DFT results

| compound | system | method | remark | result |
|---|---|---|---|---|
| H interstitial near the interface of pseudomorphic In₀.₅Ga₀.₅As with InP(001) | 3.4 Å into InP off interface 1, relaxed to 1 P bond(s) at charge +1 and to 1 In bond(s) at charge -1 | HSE06 hybrid DFT | one site in one model; one charge is only metastable; its depth differs with its charge; this method missed its lab check | ε(+1/-1) − E_VBM, InP 1.30 eV; EC − Et (+1/-1, InP) 0.02 eV; ε(0/-1) − E_VBM, In₀.₅Ga₀.₅As 0.54 eV; EC − Et (0/-1, In₀.₅Ga₀.₅As) -0.02 eV; ε(0/-1) − E_VBM, InP 1.00 eV; EC − Et (0/-1, InP) 0.32 eV |
| •In≡P2O dangling bond with an added F, near the HfO₂/InP(001) interface with In termination | depth 1.0 Å in InP from interface 2, between its lower cation-terminated (001) face and HfO₂ | HSE06 hybrid DFT | one site in one model; one charge is only metastable; a lower structure may be missing; the passivant also bonds to other atoms; its depth differs with its charge; this method missed its lab check | ε(+1/0) − E_VBM, InP -0.53 eV |